{"formula": "diamond cubic Si", "sg": "Fd-3m", "case": "Al on Si's site next to interstitial Ni, charge -1", "xc": "DFT (r2SCAN)", "remark": "such values missed their lab check; one k-point can split like atoms by about 0.3 eV; the frozen core may make Si's shifts 10 to 20% too large", "Si 2p binding-energy shift from the defect-free crystal in the initial-state approximation (average of 2 atoms 2.1 Å from the defect center) [eV]": -0.68, "initial-state Si 2p BE shift vs. pristine bulk (one atom, 2.7 Å from defect center) [eV]": -0.80, "Si 2p binding-energy shift from the defect-free crystal in the initial-state approximation (average of 2 atoms 3.0 Å from the defect center) [eV]": -0.29, "initial-state Si 2p BE shift vs. pristine bulk (one atom, 3.4 Å from defect center) [eV]": -0.28, "initial-state Si 2p core-level binding-energy shift relative to the perfect crystal (single atom 3.5 Å from the defect center, lower value of the 2 inequivalent sites at that distance) [eV]": -0.74, "initial-state ΔE_B(Si 2p) w.r.t. perfect crystal (one atom at r = 3.5 Å from defect center, higher-valued of 2 site types at this r) [eV]": -0.25}